DFT results

HgCu2SiTeS3 (Cm, No. 8) by HSE → formation energy -0.42 eV per atom
V2O11Se2 (C2/c, No. 15) by r²SCAN → formation energy -1.43 eV per atom
SnPtS (Pca21, No. 29) by r²SCAN → formation energy -0.66 eV per atom
Zr4SiC3 (P63/mmc) by r²SCAN → formation energy -0.94 eV per atom
RuHf7O16 (P1, No. 1) by r²SCAN → formation energy -3.40 eV per atom
fergusonite NbLaO4 (C2/c, No. 15) by r²SCAN → formation energy -3.44 eV per atom
Mn2B3 (Cmcm, No. 63) by r²SCAN+rVV10 → formation energy -0.38 eV per atom
Cu4TiTe4 (I-42m) by r²SCAN+rVV10 → formation energy -0.33 eV per atom
TiIn2O5 (Pnma, No. 62) by r²SCAN+rVV10 → formation energy -2.46 eV per atom
HgSnSe (Cmme) by r²SCAN+rVV10 → formation energy -0.28 eV per atom
ScSe3 (P21/m, No. 11) by optB86b-vdW → formation energy -0.99 eV per atom
Y3GeN2 (P63/mmc, No. 194) by r²SCAN → formation energy -1.53 eV per atom
Sr6CaHfB6O19 (P1, No. 1), spin-restricted by r²SCAN → formation energy -3.01 eV per atom
Sn2CaAs2 (R-3m, No. 166) by r²SCAN+rVV10 → formation energy -0.63 eV per atom
Ga3RhLa (Cmcm, No. 63) by r²SCAN → formation energy -0.82 eV per atom
MgCa3O4 (Pm-3m, No. 221) by HSE → formation energy -2.84 eV per atom
Nb7Pt (R-3m) by r²SCAN → formation energy -0.22 eV per atom
SnYb (P4/mmm, No. 123) by r²SCAN+rVV10 → formation energy -0.77 eV per atom
InTcHf2 (P4/mmm, No. 123) by r²SCAN+rVV10 → formation energy -0.47 eV per atom
In16PdZn7O32 (P-43m, No. 215) by r²SCANh → formation energy -1.70 eV per atom
ordered YGa1.5Al1.5B4O12 (P1, No. 1) by HSE → formation energy -2.72 eV per atom
Ti2VO4 (C2/c) by r²SCAN+U → formation energy -2.83 eV per atom
K16Na16PbO48Te15 (P3, No. 143) by r²SCAN → formation energy -1.56 eV per atom
AlCdCuTe3 (C2221, No. 20) by r²SCAN+rVV10 → formation energy -0.42 eV per atom
Al4IrPrSi2 (P4/mmm, No. 123) by r²SCAN → formation energy -0.67 eV per atom
Bi8MnAl7B16O48 (C2, No. 5) by r²SCAN → formation energy -2.41 eV per atom
Sr2Zn2I (R-3m) by r²SCAN+rVV10 → formation energy -0.80 eV per atom
UPr3N4 (P2/c, No. 13) by r²SCAN+rVV10 → formation energy -1.65 eV per atom
delafossite GaCuO2 by r²SCAN → formation energy -1.51 eV per atom
PdBi (Cmc21) by r²SCAN → formation energy -0.26 eV per atom
In2Ba4Te2Se5 (Pnma, No. 62) by r²SCAN+rVV10 → formation energy -1.53 eV per atom
HfScB4 (Pmmm, No. 47) by r²SCAN → formation energy -1.00 eV per atom